{"formula": "Ca5Ac2(105)", "sg": "I4/mmm, #139", "xc": "DFT (r2SCAN)", "surface energy [J/m2]": 0.57}
{"formula": "CuAlSnS4(011)", "sg": "Imma, #74", "xc": "r2SCAN+rVV10", "remark": "may be polar", "surface energy [J/m2]": 0.71}
{"formula": "BaSrSb3(201)", "sg": "Pnna, #52", "xc": "r2SCAN+rVV10", "remark": "perhaps lowered by a distortion", "surface energy [J/m2]": 0.57}
{"formula": "Cu2ZnGeTe3S", "sg": "Cm", "case": "(010) surface", "xc": "r2SCAN+rVV10", "surface energy [J/m2]": 0.55}
{"formula": "YNi4Si(010)", "sg": "Cmmm, #65", "case": "spin polarisation off", "xc": "DFT (r2SCAN)", "surface energy [J/m2]": 2.02}
{"formula": "Hf5CrSb2(110)", "sg": "I4/mcm, #140", "xc": "DFT (r2SCAN)", "surface energy [J/m2]": 1.34}
{"formula": "YMn8Fe4(110)", "sg": "Cm, #8", "xc": "DFT (r2SCAN)", "surface energy [J/m2]": 1.90}
{"formula": "Pd4AlSi(102)", "sg": "Pmc21, #26", "xc": "DFT (r2SCAN)", "surface energy [J/m2]": 1.57}
{"formula": "LuRh3C", "sg": "Pm-3m", "case": "(211) surface", "xc": "DFT (r2SCAN)", "surface energy [J/m2]": 2.14}
{"formula": "TiNbB4(0001)", "sg": "P6/mmm, #191", "xc": "r2SCAN+rVV10", "surface energy [J/m2]": 3.92}
{"formula": "Sc5TeSe5", "sg": "C2/m", "case": "(20-1) surface", "xc": "DFT (r2SCAN)", "surface energy [J/m2]": 0.48}
{"formula": "Mg6Cu2In", "sg": "Immm", "case": "(010) surface", "xc": "DFT (LDA)", "surface energy [J/m2]": 0.80}
{"formula": "Mg3Rh2Cd3", "sg": "P-62m", "case": "(11-20) surface", "xc": "DFT (r2SCAN)", "surface energy [J/m2]": 1.14}
{"formula": "Ti4TaAl3(001)", "sg": "I4/mcm, #140", "xc": "DFT (r2SCAN)", "surface energy [J/m2]": 2.05}
{"formula": "1T-germanium ditelluride(11-21)", "sg": "P-3m1, #164", "xc": "r2SCAN+rVV10", "remark": "perhaps lowered by a distortion", "surface energy [J/m2]": 0.14}
{"formula": "CdBeSe2(110)", "sg": "I-42d, #122", "xc": "DFT (r2SCAN)", "surface energy [J/m2]": 0.43}
{"formula": "Sr23MgSn4O32", "sg": "Cmmm", "case": "(110) surface", "xc": "DFT (r2SCAN)", "surface energy [J/m2]": 0.59}
{"formula": "Ag8Hg3FeGe4O16(011)", "sg": "Imm2, #44", "xc": "DFT (r2SCAN)", "surface energy [J/m2]": 0.45}
{"formula": "Ba4Pt(101)", "sg": "P2/m, #10", "xc": "r2SCAN+rVV10", "surface energy [J/m2]": 0.34}
{"formula": "CuRhSnS4(011)", "sg": "Imma, #74", "xc": "DFT (r2SCAN)", "surface energy [J/m2]": 0.57}
{"formula": "HfZnAl(112)", "sg": "Imma, #74", "xc": "DFT (r2SCAN)", "surface energy [J/m2]": 1.90}
{"formula": "ordered Ba0.875Sr0.125O2(001)", "sg": "I-42m, #121", "xc": "DFT (r2SCAN)", "surface energy [J/m2]": 0.34}
{"formula": "Zr6As2O(100)", "sg": "C2/m, #12", "xc": "DFT-PBEsol", "surface energy [J/m2]": 1.86}
{"formula": "D019 Ni3Sn(21-30)", "case": "spin polarisation off", "xc": "DFT-PBEsol", "surface energy [J/m2]": 1.81}